compound; system; method; proportion of Zr 5s character in the extra electron's orbital in the optimised anion structure [%]; proportion of Zr 4d character in the extra electron's orbital in the optimised anion structure [%]; residual weight of the relaxed anion's extra-electron orbital after projecting out the occupied free-atom shells [%]; r_rms (added-electron orbital, anion at its optimized geometry) [Å]
gaseous Zr(OMe)2; name: dimethoxozirconium; ωB97M-V//ωB97X-D3(BJ); 68; 23; 7; 2.7
gaseous ZrEtCl; name: chloro(ethyl)zirconium; ωB97M-V//ωB97X-D3(BJ); 59; 32; 7; 2.4